Computed values

We ran r²SCAN on tetragonal LaSc2Ga2 (I4/mmm) and found that its density of states N(E) averaged over approximately E_F ± 0.4 eV is 0.880 states/eV per atom. We ran GGA-PBEsol on Co incorporated on the Y sublattice in cubic Ba2YMoO6 (Fm-3m) (1 in 4) and found that its density of states N(E) averaged over approximately E_F ± 0.4 eV is 0.336 states/eV per atom, its spin polarisation in the vicinity of the Fermi level is -10.79 %, its net spin magnetic moment per cell is 1.555 μ_B and its largest local magnetic moment (spin contribution) is 2.276 μ_B. When a neutral missing P atom in tetragonal CaFeIrP2 (I-4m2) (25-atom cell) is calculated with LDA, the density of states N(E) averaged over approximately E_F ± 0.4 eV is 0.508 states/eV per atom. We ran GGA-PBEsol on Zn incorporated on the Tl sublattice in cubic DyTl3 (Pm-3m) (1 in 24) (remark: doubtful) and found that its density of states N(E) averaged over approximately E_F ± 0.4 eV is 1.488 states/eV per atom and its net spin magnetic moment per cell is 36.76 μ_B. When a neutral Pt-on-Fe antisite defect (next to 4 Co and 10 Fe) in tetragonal Fe9Co2Pt (P4/mmm) (24-atom cell) is calculated with HSE06, the density of states N(E) averaged over approximately E_F ± 0.4 eV is 0.315 states/eV per atom, the spin polarisation in the vicinity of the Fermi level is -31.84 %, the net spin magnetic moment per cell is 59.23 μ_B and the largest local magnetic moment (spin contribution) is 3.216 μ_B. We ran HISS on a neutral missing Mg atom (next to 10 Mg, 1 Si and 1 Zn) in hexagonal Mg14ZnSi (P-6m2) (32-atom cell) and found that its density of states N(E) averaged over approximately E_F ± 0.4 eV is 0.333 states/eV per atom. We ran HSE06 on La8AgSn2 (C2/m) and found that its density of states N(E) averaged over approximately E_F ± 0.4 eV is 0.865 states/eV per atom. We ran r2SCAN+SOC on monoclinic Y2Au2Zn3 (C2/m) and found that its density of states N(E) averaged over approximately E_F ± 0.4 eV is 0.515 states/eV per atom. We ran r²SCAN on neutral C in an interstitial position in cubic AuAgSb (F-43m) (24-atom cell) and found that its density of states N(E) averaged over approximately E_F ± 0.4 eV is 0.350 states/eV per atom. We ran r²SCAN on O incorporated on the S sublattice in tetragonal Sc2InS4 (I41/amd) (1 in 16) and found that its density of states N(E) averaged over approximately E_F ± 0.4 eV is 0.305 states/eV per atom. We ran BEEF-vdW on Pt incorporated on the Cr sublattice (6-fold site) in C14 TiCr2 (P63/mmc) (1 in 24) and found that its density of states N(E) averaged over approximately E_F ± 0.4 eV is 0.863 states/eV per atom. We ran LDA on Hf2Zr6SiCN4 (C2) and found that its density of states N(E) averaged over approximately E_F ± 0.4 eV is 0.533 states/eV per atom. We ran vdW-DF-cx on a neutral missing Cl atom (site 1 of 2) in monoclinic RuCl2Br (Cc) (32-atom cell) and found that its density of states N(E) averaged over approximately E_F ± 0.4 eV is 0.722 states/eV per atom. When In incorporated on the Pd sublattice in tetragonal PdGa4Al (I4/mcm) (1 in 4) is calculated with r²SCAN (remark: doubtful), the density of states N(E) averaged over approximately E_F ± 0.4 eV is 0.270 states/eV per atom. When ZrNbNiP (P21/m) is calculated with GGA-PBEsol, the density of states N(E) averaged over approximately E_F ± 0.4 eV is 0.737 states/eV per atom. We ran r²SCAN on orthorhombic Ti3Ir2CoIn2Al (Amm2) and found that its density of states N(E) averaged over approximately E_F ± 0.4 eV is 0.463 states/eV per atom, its spin polarisation in the vicinity of the Fermi level is 5.08 % and its largest local magnetic moment (spin contribution) is 0.705 μ_B. When tetragonal MgNi2P2 (I4/mmm) is calculated with MS-PBEl, the density of states N(E) averaged over approximately E_F ± 0.4 eV is 0.415 states/eV per atom. When Re incorporated on the Pt sublattice in L1₂-ordered Pt3Ag (1 in 24) is calculated with HSE06, the density of states N(E) averaged over approximately E_F ± 0.4 eV is 0.598 states/eV per atom. We ran r²SCAN on a neutral Co-on-Pt antisite defect (site 2 of 5) in tetragonal MoCoPt14 (P4/mmm) (32-atom cell) and found that its density of states N(E) averaged over approximately E_F ± 0.4 eV is 1.014 states/eV per atom, its spin polarisation in the vicinity of the Fermi level is -4.65 %, its net spin magnetic moment per cell is 10.52 μ_B and its largest local magnetic moment (spin contribution) is 2.348 μ_B. We ran rev-vdW-DF2 on neutral interstitial Se in tetragonal LaSnSe (I4/mmm) (30-atom cell) and found that its density of states N(E) averaged over approximately E_F ± 0.4 eV is 0.285 states/eV per atom. When a neutral Ru-on-Ca antisite defect in tetragonal Ca6RuO8 (I4/mmm) (30-atom cell) is calculated with BEEF-vdW (remark: doubtful: the average over energy may be far from the value at the Fermi level itself, and can even change the other way), the density of states N(E) averaged over approximately E_F ± 0.4 eV is 0.341 states/eV per atom and the spin polarisation in the vicinity of the Fermi level is -63.23 %. We ran r²SCAN on a neutral Ba vacancy in BaAuP (P-3m1) (54-atom cell) and found that its density of states N(E) averaged over approximately E_F ± 0.4 eV is 0.133 states/eV per atom. We ran r²SCAN on Cd incorporated on the Sn sublattice in A15 Ta3Sn (12.5% Cd) and found that its density of states N(E) averaged over approximately E_F ± 0.4 eV is 0.982 states/eV per atom. When a neutral missing Zr atom in monoclinic ZrPd3Ge3Si (Pm) (32-atom cell) is calculated with optB88-vdW, the density of states N(E) averaged over approximately E_F ± 0.4 eV is 0.482 states/eV per atom.